Computed values

PBE0 gives B_{Si}-V_{O} in α-quartz silica [P3_221, no. 154] a charge-state transition level (0/+) referenced to the VBM of 5.02 eV and an acceptor ionization energy (−/0) of 5.63 eV.

HSE06 predicts that Zr on Li's site in ferroelectric LiNbO3 [R3c] has a ZPL (h⁺ capture at q = +2) of 4.06 eV, a reorganization energy for hole capture by the q = +2 defect of 0.52 eV, an average vibrational quantum for hole capture by a center of charge +2 of 87 meV, a S (Huang–Rhys, lower bound) for h⁺ capture at q = +2 of 5.9, a classical barrier height Eb for nonradiative h⁺ capture at q = +2 of 6.05 eV and a vertical emission energy for radiative hole capture by the +2 state of 3.54 eV.

r²SCAN predicts that the (102) surface of CeHf3O8 [P-1] (ending in CeHfO6 over 2 Hf) has an E_surf of 1.3 J/m2.

r²SCAN gives Mg on Al's site next to a vacancy of O in theta-Al2O3 [C2/m] a metastable charge-state transition level (0/+) referenced to the VBM of 3.00 eV and a metastable acceptor ionization energy (−/0) of 2.76 eV.

HSE06 gives the (114) facet of Be4Te3Se [P-4m2, no. 115] (terminated by Be4Te3Se over Be4Te3Se, from the bulk band edges) an ionization potential (IP) of 5.7 eV.

r²SCAN gives a randomly mixed alloy of Nb3Sn0.75Rh0.25 [Pm-3n, no. 223] a volume of 18 A^3/atom.

r2SCAN+rVV10 with HSE06 band edges predicts that a Mg_{Ga} center in Ga2MgSe2S2 [R-3m, no. 166] (growth conditions most conducive to defect formation) has a formation energy at the VBM for charge state +1 of 0.60 eV, a formation energy at the VBM for charge state 0 of 1.13 eV and a formation energy at the VBM for charge state -1 of 1.76 eV.

r2SCAN+rVV10 predicts that the (100) facet of TlCs2Br5 [Pnma, no. 62] (terminated by Cs over 3 Br) has an E_surf of 0.2 J/m2.

HSE06 gives a S_{Cd} center in Cd2SeS [P-4m2, no. 115] a charge-state transition level (2−/−) referenced to the VBM of 1.66 eV and a charge-state transition level (2−/−) under the CBM of 0.10 eV.

r²SCAN predicts that a random alloy of Ta0.5Cr0.5 [Im-3m] has a mixing energy of 180.8 meV atom⁻¹, a ΔH_mix/[x(1 − x)] of 0.723 eV per shared site, a calculated density of 12.47 g/cm³ and a departure of the cell volume from Vegard's law (positive if larger) of 0.8 %.

r2SCAN+rVV10 predicts that the (001) facet of SnCdSbAs [Cc, no. 9] (terminated by CdSn over SbAs) has an E_vac − EF of 4.3 eV.

r²SCAN gives the (10-10) facet of h-Fe7C3 (terminated by Fe over 2 Fe) an E_surf of 2.2 J/m2.

r2SCAN+rVV10 gives the (001) surface of IrNb3S8 [C2/c] (ending in S over 2 S) an E_surf of 0.2 J/m2.

r²SCAN predicts that the (101) facet of Al8Cr4Tb [I4/mmm, no. 139] (terminated by a half-occupied layer of Al over Al and Cr2Al2) has an E_vac − EF of 4.4 eV.

r2SCAN with HSE06 band edges predicts that a Zn_{Sn} center in cassiterite (tin dioxide) (growth conditions most conducive to defect formation) has a formation energy for EF in the middle of the band gap of 3.71 eV.

r2SCAN with HSE06 band edges predicts that a Mg_{Be} center in Sn2BeMgP4 [I-4, no. 82] (growth conditions most conducive to defect formation) has a formation energy at the VBM for charge state 0 of 0.05 eV and a formation energy at the VBM for charge state -2 of 4.36 eV.

r²SCAN gives the (111) facet of InPt4Ce [F-43m, no. 216] (terminated by a half-occupied layer of Ce over 3 Pt) an E_vac − EF of 2.7 eV.

r2SCAN+rVV10 predicts that HfCu2NaCl8 [P-1, no. 2] has a single-layer total magnetization of 1 μB per formula unit, a layer thickness between outermost atomic planes of 3.10 Å, a bulk interlayer spacing of 5.66 Å and a closest interlayer contact distance of 3.59 Å.

HSE06 predicts that Al_{Ge}-N_{Ge} in alpha-germanium has a total spin moment for q = 0 of 0 Bohr magnetons and a total spin moment for q = -2 of 0 Bohr magnetons.

r²SCAN predicts that the (10-10) surface of YPt2B [P6222] (ending in 2 Pt over YB and, on the other side, ending in Pt over Y2B2) has a γ_avg of 1.88 J/m2 and an average of the principal surface stresses (mean of both faces, tension positive) of 0.9 N/m.

r²SCAN gives the (111) surface of L12 LuAl3 [Pm-3m] (ending in LuAl3 over LuAl3) an E_vac − EF of 4.3 eV.

r²SCAN predicts that the (10-11) facet of VNb3Se6 [P6_322, no. 182] (terminated by Se over Se, Nb, Se, Se, Nb, Se, Se, Nb, Se and V) has an E_vac − EF of 5.0 eV.

r²SCAN predicts that the (10-10) facet of Zn4MgS5 [P3m1, no. 156] (terminated by Mg2Zn3S5 over Zn5S5 and, on the other side, terminated by Zn5S5 over Mg2Zn3S5) has a γ_avg of 0.51 J/m2 and an average of the principal surface stresses (mean of both faces, tension positive) of 0.1 N/m.

r2SCAN with HSE06 band edges predicts that a Fe_{i} center in diamond cubic silicon [Fd-3m, no. 227] has an E_ZPL (electron capture, initial charge +1) of 0.68 eV, a lattice relaxation energy for electron capture by the +1 charge state of 0.09 eV, an average phonon energy ⟨ħω⟩ for electron trapping at a defect of charge +1 of 37 meV, a lower bound on the Huang–Rhys factor S for electron capture in charge state +1 of 2.6, a classical ΔEb for nonradiative electron capture at charge +1 of 0.91 eV and an emission maximum assuming radiative electron capture by a center of charge +1 of 0.59 eV.

r²SCAN predicts that the (010) facet of orthorhombic silver gallium sulfide (terminated by S over AgGa, from the bulk band edges) has an ionization potential (IP) of 6.2 eV.

r2SCAN with HSE06 band edges predicts that a V_{Be} center in BeNa2SiO4 [P2_1/c, no. 14] (growth conditions most conducive to defect formation) has a formation energy for EF in the middle of the band gap of 1.85 eV.

r2SCAN+rVV10 with HSE06 band edges gives As vacancy in Ge2SiAs3 [C2/m] (site 4i at 0.34 0 0.95) an E_ZPL (electron capture, initial charge 0) of 0.74 eV, a lattice relaxation energy for electron capture by the 0 charge state of 0.23 eV, an average phonon energy ⟨ħω⟩ for electron trapping at a defect of charge 0 of 21 meV, a lower bound on the Huang–Rhys factor S for electron capture in charge state 0 of 11.1, a classical ΔEb for nonradiative electron capture at charge 0 of 0.27 eV and an emission maximum assuming radiative electron capture by a center of charge 0 of 0.51 eV.

r²SCAN gives the (100) surface of SrPtIn2 [Cmcm] (ending in SrPtIn2 over SrPtIn2) an E_surf of 1.0 J/m2.

DD-RSH-CAM gives an Al_{Mg} center in wurtz-stannite MgCu2SiS4 a charge-state transition level (0/+) referenced to the VBM of 2.93 eV, a donor ionization energy (0/+) of 0.90 eV, an acceptor ionization energy (−/0) of 3.39 eV, a charge-state transition level (−/0) under the CBM of 0.44 eV, a charge-state transition level (3−/−) referenced to the VBM of 3.68 eV and a charge-state transition level (3−/−) under the CBM of 0.15 eV.

r2SCAN with HSE06 band edges predicts that an O_{i} center in Pb6B10O21 [P-1, no. 2] (remark: further charges may be stable) has an E_ZPL (electron capture, initial charge -1) of 2.53 eV, a lattice relaxation energy for electron capture by the -1 charge state of 0.78 eV, an emission maximum assuming radiative electron capture by a center of charge -1 of 1.74 eV and a free-to-bound emission linewidth at 300 K (electron capture in charge state -1) of 0.59 eV.

r2SCAN+U predicts that the (100) facet of manganese metasilicate clinopyroxene (terminated by a half-occupied layer of Mn over 2 O, from the bulk band edges) has an ionization potential (IP) of 3.9 eV.

HSE06 predicts that a Bi_{i} center in Bi2Ca2Se5 [P-3m1, no. 164] (remark: further charges may be stable) has a charge-state transition level (2+/3+) referenced to the VBM of 1.39 eV, a charge-state transition level (2+/3+) under the CBM of 0.05 eV, a charge-state transition level (+/2+) referenced to the VBM of 1.42 eV, a charge-state transition level (+/2+) under the CBM of 0.02 eV, a charge-state transition level (0/+) referenced to the VBM of 1.44 eV and a donor ionization energy (0/+) of 0.00 eV.